DFT results

Crystal & Space group & Functional & Largest Pockels coefficient [pm/V] & Largest n3r [pm/V] & Largest n3r over the permittivity along the field [pm/V] \\
\hline
BiMg$_2$GaO$_6$ & R3, rhombohedral & r2SCAN meta-GGA & 3.09 & 30.2 & 2.18 \\
AgPN$_2$ & I$\bar{4}$2d, tetragonal & r2SCAN meta-GGA & 1.65 & 21.4 & 1.92 \\
α-LiSiON & - & r2SCAN meta-GGA & 1.46 & 9.01 & 1.07 \\
BaZnTe2O7 & Ama2 & r2SCAN meta-GGA & 1.32 & 10.5 & 0.55 \\